Calculated properties

| formula | space group | system | method | remark | result |
|---|---|---|---|---|---|
| YScSe2 | P4/mmm | Te substituting for Se (next to 2 Sc and 4 Y), 1 in 16 | r2SCAN+SOC | doubtful: it includes the strain energy of another functional's geometry | substitution energy 1.37 eV |
| Ti3Te | Pm-3m | (111) surface, 14.1 Å film | mBEEF | doubtful: it includes the strain energy of another functional's geometry | surface energy 1.28 J/m² |